According to r²SCAN, TaVPt₈ (Cmmm) has a density of 19.54 g/cm³, a mean distance to the nearest neighbour of 2.733 Å, a lattice constant a of 3.899 Å, a lattice constant b of 20.05 Å, a lattice constant c of 3.899 Å and a mean distance from the V site to its 12 nearest neighbours of 2.730 Å. According to PBEsol, SrIr₂P₂ (I4/mmm) (uniaxial [110] strain of -3%) has a density of states within about 0.2 eV of the Fermi level of 0.389 states/eV per atom, an energy relative to the unstrained cell of 16.39 meV/atom and a uniaxial stress, positive in tension of -10.01 GPa. According to TASK, MgAl2TiO6 (P-3m1) (on the lattice of MgAl2ZrO6) has a theoretical smallest direct gap of 0.537 eV. At the r²SCAN level, MnZn3Te4 (R3m) (spins parallel) shows a largest spin moment on one atom of 4.259 μB. At the SCAN0 level, cadmium germanium nitride (CdGeN₂) (I4̄2d) shows a volume of 12.8 Å³/atom. According to M05, PbZn₃SSe₃ (P3m1) (keeping the PbCd₃SSe₃ lattice) has a theoretical smallest direct gap of 2.676 eV. According to HISS, Fe₃Pt₁₂Al (P4/mmm) has a density of states within about 0.4 eV of the Fermi level of 0.306 states/eV per atom, a spin polarisation near the Fermi level of -10.87 % and a largest spin moment on one atom of 4.002 μB. According to PBEsol, Co₄Pt₅Cd (P4/mmm) (keeping the Co₄Pt₅Zn lattice) (remark: doubtful) has a magnetocrystalline anisotropy (positive for an easy axis) of -0.060 meV/atom and a magnetocrystalline anisotropy per volume (positive for an easy axis) of -0.731 MJ/m³.